Simulation summary

the monoclinic Y3Ag8 (001) surface (#12) (film thickness 10.9 Å) was studied in MACE-MPA-0 (machine-learned potential), where its surface energy equals 0.97 J/m^2.

Within r2SCAN meta-GGA, the orthorhombic Pb5S3SeTe (100) surface (#44) (film thickness 6.4 Å) is found to have a surface energy of 0.56 J/m^2.